Calculated properties

Formula & Space group & System & Method & γ_surf [J m-2] & measured \\
\hline
Ti & Fm-3m & (110) surface, 5.7 Å film & PET-OMat-S (machine-learned potential) & 1.77 & Ti (phase not stated): mean surface energy = 1.7 J/m² (high temperature, printed temperature unit doubtful) \\